DFT results

AlCu$_{9}$NiCo (#156)
functional: DFT-PBEsol
mass per unit volume: 8.655 g/cc
average nearest-neighbour interatomic distance: 2.440 Å
a-axis lattice constant: 4.010 Å
c-axis lattice parameter: 9.871 Å
⟨d$_{NN}$⟩ (Co site, 14-fold coordination): 2.614 Å

GeTiO3 (I4/m)
functional: DFT (r2SCAN)
mass per unit volume: 3.998 g/cc
average nearest-neighbour interatomic distance: 1.841 Å
a-axis lattice constant: 12.32 Å
c-axis lattice parameter: 3.688 Å
⟨d$_{NN}$⟩ (Ge site, 5-fold coordination): 2.328 Å

Pt$_{2}$NbSe$_{4}$STe (#8)
functional: DFT (r2SCAN)
mass per unit volume: 7.690 g/cc
average nearest-neighbour interatomic distance: 2.502 Å
a-axis lattice constant: 13.94 Å
unit cell dimension b: 3.626 Å
c-axis lattice parameter: 8.533 Å
β angle of the conventional unit cell: 106.2 deg

C$_{4}$H$_{12}$Br$_{4}$FeP (#216), (001) in-plane biaxial strain of -1%
functional: r2SCAN+D3(BJ)
mass per unit volume: 2.362 g/cc
average nearest-neighbour interatomic distance: 1.406 Å
shortest center-to-vertex distance in the C coordination polyhedron: 1.090 Å
maximum first-shell bond length around carbon: 1.090 Å
out-of-plane strain normal to (001): 0.618 %

ZrNbB$_{2}$ (#38)
functional: DFT (r2SCAN)
mass per unit volume: 6.858 g/cc
average nearest-neighbour interatomic distance: 2.160 Å
a-axis lattice constant: 3.184 Å
unit cell dimension b: 3.408 Å
c-axis lattice parameter: 9.182 Å
⟨d$_{NN}$⟩ (Zr site, 7-fold coordination): 2.548 Å

AlLu$_{4}$SiNO$_{8}$ (#14)
functional: DFT-PBEsol
mass per unit volume: 7.802 g/cc
average nearest-neighbour interatomic distance: 1.897 Å
a-axis lattice constant: 7.422 Å
unit cell dimension b: 10.20 Å
c-axis lattice parameter: 10.69 Å
β angle of the conventional unit cell: 109.2 deg

AlGa$_{4}$In$_{2}$As$_{7}$ (#160)
functional: DFT (r2SCAN)
mass per unit volume: 5.159 g/cc
average nearest-neighbour interatomic distance: 2.475 Å
a-axis lattice constant: 4.097 Å
c-axis lattice parameter: 70.42 Å
⟨d$_{NN}$⟩ (As site, 4-fold coordination): 2.512 Å

Ag$_{2}$Pd$_{2}$Ba$_{3}$ (#71)
functional: DFT (r2SCAN)
mass per unit volume: 6.553 g/cc
average nearest-neighbour interatomic distance: 3.023 Å
a-axis lattice constant: 4.559 Å
unit cell dimension b: 4.680 Å
c-axis lattice parameter: 19.97 Å
⟨d$_{NN}$⟩ (Ag site, 3-fold coordination): 2.764 Å

W$_{3}$Ti$_{3}$CN$_{5}$ (#156)
functional: DFT (r2SCAN)
mass per unit volume: 10.83 g/cc
average nearest-neighbour interatomic distance: 2.125 Å
a-axis lattice constant: 2.954 Å
c-axis lattice parameter: 15.78 Å
⟨d$_{NN}$⟩ (W site, 6-fold coordination): 2.199 Å

Cu2CdSnS2Se2 (Pc)
functional: hybrid DFT (HSE06)
mass per unit volume: 5.213 g/cc
average nearest-neighbour interatomic distance: 2.397 Å
a-axis lattice constant: 6.898 Å
unit cell dimension b: 8.131 Å
c-axis lattice parameter: 8.115 Å
β angle of the conventional unit cell: 125.7 deg

Co$_{7}$Mo$_{3}$W$_{2}$Ti (#160)
functional: DFT (r2SCAN)
mass per unit volume: 11.12 g/cc
average nearest-neighbour interatomic distance: 2.477 Å
a-axis lattice constant: 4.734 Å
c-axis lattice parameter: 25.75 Å
⟨d$_{NN}$⟩ (Ti site, 14-fold coordination): 2.789 Å

Cr$_{3}$Ba$_{6}$O$_{14}$ (#143)
functional: DFT (r2SCAN)
mass per unit volume: 5.077 g/cc
average nearest-neighbour interatomic distance: 1.980 Å
a-axis lattice constant: 9.446 Å
c-axis lattice parameter: 5.096 Å
first-shell ⟨d⟩ at the Cr site: 1.785 Å